First-principles data

Compound; Symmetry; System; Theory; Result
ZrNbAs; I4/mmm; -; optB88-vdW; V/N 18.6 Å^3/atom
CaZn4; I4/mmm; using the CaAl4 cell parameters; PBEsol+D3; DOS near EF (about ±0.2 eV) 0.527 states/eV per atom
Y3CuSnS7; P6_3; +2% (0001) biaxial strain; DFT-PBEsol; V/N 20.5 Å^3/atom
SiC2N4; Pn-3m; -; HLE16; computed energy band gap 4.83 eV